{"compound": "surface step AlH₃(N(CH₃)₃)* → AlH₂(N(CH₃)₃)* + H* on the Al-terminated NiAl(100) surface", "method": "optB88-vdW//rev-vdW-DF2", "remark": "the same calculation in rev-vdW-DF2 missed its lab check", "activation barrier relative to the adsorbed reactant [eV]": 0.53, "E_TS relative to the gas-phase reactant [eV]": -2.23}